1. amorphous phase of InGaZnO4 (3 K/ps quench), In atom (bonded to 6 O; 3.90 Å from the defect) (the lower in coupling of 2 such) at an O vacancy holding one H (charge -1; as H on metal; the missing O was bonded to 1 In, 1 Ga and 1 Zn; nearest metals In at 1.7 Å, Ga at 1.8 Å, Zn at 2.1 Å, Zn at 2.8 Å and Ga at 3.1 Å): r2SCAN (remark: such values missed their lab check, which had only other elements; a learned potential made the glass; metals trap two of the electrons, and in HSE06 such forms are almost never as stable as charge +1) quadrupole coupling C_Q of ¹¹⁵In 153 MHz, field-gradient asymmetry η 0.78